We ran r²SCAN on an O atom (bonded to 2 Ga and 1 Zn; 3.34 Å from the defect) at interstitial H (charge -1; as a hydroxyl; nearest metals Ga at 2.4 Å, Ga at 2.6 Å, Zn at 2.6 Å, Ga at 2.7 Å and Zn at 2.9 Å) in amorphous GaZnO_x (Ga/Zn = 5/1) (remark: not checked against measurements; a learned potential made the glass; metals trap two of the electrons; includes a lasting rearrangement of the glass; without the cell's charged background, about 0.2 eV higher per unit of positive charge; with the core hole its sign may differ) and found that its initial-state O 1s binding-energy shift (relative to its element's mean in the defect-free film) is 0.22 eV and its initial-state O 1s binding-energy shift (relative to the same atom without the defect) is 0.19 eV.
We ran HSE on a Pt_In center in wurtzite indium(III) nitride and found that its distance from the Pt atom to its nearest neighbour, N (charge +3) is 1.94 Å, its displacement of the Pt atom from the lattice site (charge +3) is 0.03 Å, its distance from the Pt atom to its nearest neighbour, N (charge +2) is 1.98 Å, its displacement of the Pt atom from the lattice site (charge +2) is 0.04 Å, its distance from the Pt atom to its nearest neighbour, N (charge +1) is 2.04 Å and its displacement of the Pt atom from the lattice site (charge +1) is 0.04 Å.
We ran PBEsol ΔSCF on r²SCAN+rVV10 geometries on an N atom (in C6H19HfN3; bonded to 2 C and Hf, and to Hf of the surface) of reacted Hf(NMe2)4 (split into C6H19HfN3 (with H from the slab, on Hf and O) and C2H7N (with H from the slab, with no bond to the surface)) on (-111)-oriented monoclinic HfO2 with a hydroxylated surface holding 2.3 terminal OH, 2.3 bridged OH and 2.3 H2O per square nanometre (areal coverage of 0.76 per square nanometer) (remark: its lab check passed, but had no case like this; other products may be lower) and found that its core-level N 1s binding energy (from the vacuum level of the adsorbate-free surface, calibrated to one measured line) is 402.96 eV.
We ran r²SCAN on the bound Ar–vacancy pair, with the vacancy on the Sc site, in cubic ScAl in Pm-3m, #221 (Ar coordinated by 8 Al and 6 Sc) and found that its shortest Ar-Al distance is 3.10 Å, its shortest Ar-Sc distance is 3.14 Å and its distance of Ar from the nearest ideal Sc site (a vacated one) is 0.10 Å.